DFT results

[rev-vdW-DF2] PtSe2 (R-3m), sheet, 3 layers: ionization energy = 5.4 eV
[r²SCAN+rVV10] SnBiSe (P3m1): volume = 30 Å³/atom
[MACE-MPA-0+D3(BJ) (machine-learned potential)] Ba3SrPBr5 (Imm2) (remark: doubtful: the cell and its end members may not have kept one structure): energy of mixing from Sr4PBr5 and Ba4PBr5 in the C2/m structure = -13.33 meV/atom
[DD-RSH-CAM] SnSrF₆ (Fm-3m, no. 225), indium dopant on a tin site, 1/4 substitution: calculated widest gap near the Fermi level = 6.578 eV, net spin moment of the cell = 1 μB, largest spin moment on one atom = 0.148 μB
[PBEsol+SOC] 2H-copper aluminum dioxide, selenium dopant on an aluminum site, 1/8 substitution (remark: doubtful: the moment doesn't fit the electron count, so bands are partly filled on this k-mesh): calculated widest gap near the Fermi level = 1.003 eV, calculated gap between filled and empty levels = 0.000 eV
[DFT-HSE06] Sn₃Pb₃SSe₅ (P3m1, no. 156), indium dopant on a tin site (site 2 of 3), 1/12 substitution: calculated gap between filled and empty levels = 0.000 eV
[r²SCANh] Cd2Zn2S3Se (Fmm2), As substituting for S (site 2 of 2), 1 in 12 (remark: doubtful): calculated widest gap near the Fermi level = 0.923 eV
[DFT (LDA)] TiZrMg₂O₆ (P4mm, no. 99), tantalum dopant on a titanium site, 1/4 substitution (remark: doubtful: it includes the strain energy of another functional's geometry): substitution energy = 1.6 eV
[DFT-PBEsol] YNi2Zn4 (P42/mnm) (remark: without LO-TO splitting): highest zone-center phonon frequency = 254 cm-1
[r²SCAN+rVV10] RbCs₃Br₄ (I4/mmm, no. 139), neutral bromine self-interstitial, 32-atom cell, μ_i = μ_i(pure element): formation energy = 0.7 eV
[r²SCAN+D3(BJ)-ATM+SOC] Al₅Mo (R-3c, no. 167), magnesium dopant on a molybdenum site, 1/8 substitution: density of states within about 0.4 eV of the Fermi level = 0.287 states/eV per atom
[rVV10] GST-124 (R3m, no. 160), palladium dopant on a germanium site, 1/7 substitution: substitution energy = 0.5 eV
[LDA+SOC] Fe2Pd8Pt (C2/m): net magnetic moment = 0.8 μB/atom
[DFT-PBEsol] CuAg₂Mg (110) (Fm-3m, no. 225), 11.1 Å thick film: surface energy = 1.1 J/m2
[r²SCAN+rVV10] TeSO4 (Cc), N substituting for O (site 2 of 4), 1 in 16: net spin moment of the cell = 1 μB, largest spin moment on one atom = 0.188 μB
[HSE12s] Bi₅SbS₃Te₆, freestanding sheet (remark: doubtful): ionization energy = 5.5 eV